crystal & space group & system & method & result & observed \\
\hline
Al3 As1 In3 P3 Sb2 (10-10) & P31m & 18.9 Å film & PBE & ionization potential 4.4 eV & - \\
θ-Al2O3 & C2/m & neutral Li interstitial, 30-atom cell & revPBE & computed widest gap near the Fermi level 4.343 eV; computed gap between filled and empty levels 0.000 eV & undoped Al2O3 (θ, C2/m): band gap 7.4 eV \\
ordered WSi1.5Ge0.5 & Amm2 & neutral vacancy on the germanium sublattice (V_Ge), 36-atom cell, from the pure elements & PBEsol & defect formation energy 2.1 eV & - \\
Mg1 S4 Se1 Zn4 (11-20) & R3m & 7.7 Å film & r2SCAN & mean distance to the nearest neighbour 2.302 Å; distance between the film's outermost nuclei 6.420 Å; shortest distance between two atoms 2.249 Å & - \\
boron nitride & P-6m2 & ultrathin sheet, 1 layer & rVV10 & electron affinity 1.3 eV & BN (cubic, F-43m): electron affinity -0.3 eV \\
C1 Ta1 W1 & P3m1 & neutral antisite tungsten on the tantalum sublattice (W_Ta), 27-atom cell, from the pure elements & PBEsol & defect formation energy 1.0 eV & - \\
fluorite-type strontium dichloride & - & neutral interstitial hydrogen (H_i), 24-atom cell & PBE+D3 & computed widest gap near the Fermi level 3.494 eV; computed gap between filled and empty levels 3.494 eV & undoped SrCl2 (Fm-3m): band gap 7.5 eV \\
Bi1 Sb1 Se2 Te1 & R3m & ultrathin sheet, 1 layer & PBE+D3(BJ) & cleavage energy 0.4 J/m² & - \\